r2SCAN on HSE06 geometries predicts that the Nb–H complex (Nb_Zr–Hᵢ) in monoclinic ZrO₂ (charge +1, spin 1/2, about C1 symmetry, nucleus: O with 1 Nb at 2.15 Å and 3 Zr at 2.17 to 2.28 Å, 2.15 Å from the atom with the most spin) has a ¹⁷O CQ of 1.07 MHz and a net spin within the atom's Voronoi cell of 0.021 electrons.
harmonic transition-state theory on optB88-vdW//rev-vdW-DF2 gives the reaction AlH(Cp)* → Al(Cp)* + H* on Al/Co-terminated CoAl(110) (remark: the same calculation in rev-vdW-DF2 missed its lab check on barriers; an adsorbate's ring lies on the surface, and has nearly left its metal) a base-10 logarithm of the forward reaction rate constant in s⁻¹ at 200 °C of 12.8, a base-10 logarithm of the forward reaction rate constant in s⁻¹ at 300 °C of 12.8 and a base-10 logarithm of the forward reaction rate constant in s⁻¹ at 400 °C of 12.9.
HISS gives a Si3≡Si• dangling bond near the HfO₂/Si(001) interface (0.7 Å into the Si from interface 2, the lower (001) face of Si against HfO2, total charge 0, reaction: Si• + H2S → Si-SH + H) (remark: one path at one site in one model; a route with other bond changes is lower; the released atom ends up bonded, not free; not checked against measurements) an energy of the transition state with respect to the neutral dangling bond plus free H₂S of 0.63 eV.
HISS predicts that the Sb–Si complex (Sb_Si–Siᵢ) in Si (spin state with total moment 0 μB for defect charge +3 and 1 μB for defect charge +2, metastable form of the defect at charge +2) (remark: the pair isn't bound at some charges) has a mass-weighted structural difference ΔQ = (Σ mi ΔR_i²)^½ between charge states +3 and +2 of 2.85 amu^½ Å and a peak atomic displacement for the +3/+2 charge-state pair of 0.48 Å.
optB86b-vdW on r2SCAN geometries gives Mg on the W site in trigonal W₂C (tungsten carbide) (space group #162) (rich limits from the elemental reference phases or the onset of spontaneous vacancy formation, neglecting secondary compound phases) (remark: not checked against measurements) a solution energy of Mg under W-rich conditions, relative to bulk Mg of 0.17 eV and a solution energy of Mg under C-rich conditions, relative to bulk Mg of 0.09 eV.
r2SCAN-D4/SMD//B3LYP-D4 predicts that the aqueous cleavage of the Ge-Ge bond of Ge(OGeH3)3-GeH3 (a cluster model of germanium under its native oxide) by F⁻ (3 further explicit waters, etchant at 1 mol/L, associative path) (remark: this method missed its lab check; no saddle was found, so a constrained structure stands in for it) has a ΔG(separated reactants → TS2) for Ge–Ge bond cleavage at 25 °C of 133.0 kJ/mol.
DFT (r2SCAN) gives the Si–O complex (Si_Ga–Oᵢ) in monoclinic Ga₂O₃ (charge +1, at a 4-fold site of Ga and a 3-fold site of O, Cs symmetry, atom: the defect's Si, with 4 O as neighbours) a highest single-atom vibrational wavenumber with all other atoms frozen of 686 1/cm, an Einstein-oscillator wavenumber ν̃_E for one atom vibrating along its second-stiffest axis in an otherwise rigid lattice of 677 1/cm and a lowest principal Einstein frequency of the atom with the rest of the lattice held fixed of 602 1/cm.
HSE06 ΔSCF on r2SCAN+rVV10 geometries gives a C atom (bonded to 3 H and Al; one of 2 alike) of intact adsorbed AlMe2Cl on amorphous Si2N2O with 1.7 NH2, 3.4 OH and 3.4 NH per nm² (coverage 0.85 per nm²) (remark: its lab check passed, but had no case like this; one small patch, and a learned potential made the glass; the surface is metastable, as it has a lower form) a binding energy Eb of the carbon 1s level with respect to the vacuum level of the surface without adsorbates (calibrated to one measured line) of 287.98 eV.